DFT results

ordered In0.5Ga0.5N (P3m1) | B1WC | mean atomic volume 13.2 Å^3/atom